Calculated properties

[r²SCAN] TaVC (tantalum vanadium carbide) in No. 11, (201) facet: surface energy = 2.6 J/m2
[r²SCAN] NaGdSe2 in R-3m, (10-17) surface: surface energy = 0.5 J/m2
[r2SCAN+rVV10] LiScO2 in I41/amd, (100) surface: surface energy = 1.2 J/m2
[r²SCAN] CaFe2I8 (calcium iron iodide) in No. 164, (10-11) facet: surface energy = 0.1 J/m2
[r²SCAN] Y6RhAg5 in Cmmm, (111) surface: surface energy = 1.1 J/m2
[PBEsol] beta-tantalum (101) in No. 136: surface energy = 2.8 J/m2; vs measured: Ta (phase not stated): mean surface energy 2.5 J/m² (at melting point)
[r²SCAN] Ba24Sr11CrO36 (barium strontium chromium oxide) in No. 6, (10-2) facet (remark: may be polar): surface energy = 0.6 J/m2
[r²SCAN] Fe-Co-Al compound Fe2Co3Al in No. 65, (100) facet: surface energy = 2.6 J/m2
[r²SCAN] Sm-Pd-Cu compound Sm2Pd5Cu5 in No. 65, (011) facet: surface energy = 1.5 J/m2
[PBEsol] Hf-Zn-Al compound HfZn2Al in No. 123, (212) facet: surface energy = 2.1 J/m2
[r²SCAN] TiMoN2 in Pnma, (011) surface: surface energy = 1.8 J/m2
[r²SCAN] Ca2PtSi in P21/m, (10-2) surface: surface energy = 0.8 J/m2
[r²SCAN] SrIrAl4Si2 in P4/mmm, (001) surface: surface energy = 1.0 J/m2
[r2SCAN+rVV10] HfZr3O (hafnium zirconium oxide) in No. 146, (11-23) facet: surface energy = 2.2 J/m2
[r²SCAN] β-Ti3Au (211): surface energy = 2.1 J/m2
[r2SCAN+rVV10] Sc4GeN3 in P63/mmc, (10-10) surface: surface energy = 1.7 J/m2